| Compound | System | Theory | Remark | Lowest segregation energy E_seg,min with respect to the most stable solute site in bulk Ru (negative if bound) [eV] |
|---|---|---|---|---|
| nickel at the Σ7 twist grain boundary on the (0001) plane of hcp ruthenium | solute concentration per unit boundary area: 0.75 nm⁻² | RPBE | the same calculation in r2SCAN missed its lab check | -0.36 |